According to r2SCAN on r2SCAN+rVV10 geometries, the adsorbed product of the step O-H* + Si2Cl6 → O-Si(SiCl3)Cl2* + HCl (SiCl3 = trichlorosilyl) on α-cristobalite SiO2(101) surface with 4.9 single silanol groups per nm² (at a coverage of 0.61/nm²) (remark: the product may have lower forms) has an E_vac(with adsorbate) − E_vac(without adsorbate) of -0.10 eV.